Task: estimate the PBEsol + Landauer transport result for P at the Σ3 (112) coherent twin (symmetric tilt about [11̄0]) in bcc Mo (substitutional at Mo site, 2.74 solute atoms/nm²) (remark: the same calculation in r2SCAN missed its lab check on pure metals' clean boundaries; may not be converged).
Answer: ΔγGB (specific resistance change from the clean GB) 0.244 fΩ m², specific resistance 0.892 fΩ m², ⟨R⟩, average electron reflection probability 52.5 % and Landauer conductance per unit cross-sectional area 0.5886 ×10¹⁵ S/m²

Task: estimate the LAK + Landauer transport result for O at the (10-12)[1-210] symmetric tilt grain boundary in hcp Ru (interstitial, 2.92 solute atoms per nm²) (remark: the same calculation in r2SCAN missed its lab check on pure metals' clean boundaries).
Answer: ΔγGB (specific resistance change from the clean GB) 0.035 fΩ m², specific resistance 0.585 fΩ m², ⟨R⟩, average electron reflection probability 50.5 % and Landauer conductance per unit cross-sectional area 0.8639 ×10¹⁵ S/m²

Task: estimate the LAK + Landauer transport result for chlorine at the (001) twist boundary (Σ5) of fcc copper (substitutional at Cu site, 3.13 solute atoms/nm²) (remark: the same calculation in r2SCAN missed its lab check on pure metals' clean boundaries; the solute changed the boundary's structure; may not be converged).
Answer: ΔγGB (specific resistance change from the clean GB) 0.434 fΩ m², specific resistance 0.590 fΩ m², ⟨R⟩, average electron reflection probability 39.4 % and Landauer conductance per unit cross-sectional area 0.6679 ×10¹⁵ S/m²